Crystal & Space group & Method & Remark & Excess enthalpy over a mechanical mixture of R$\bar{3}$m Sn$_{2}$SbCl and R$\bar{3}$m Sn$_{2}$SbBr [meV atom⁻¹] \\
\hline
monoclinic Sn$_{4}$Sb$_{2}$BrCl & No. 10 & SCAN & doubtful: it includes the strain energy of another functional's geometry & 2.761 \\
rhombohedral Sn$_{8}$Sb$_{4}$BrCl$_{3}$ & No. 166 & DFT-LDA & - & 3.062 \\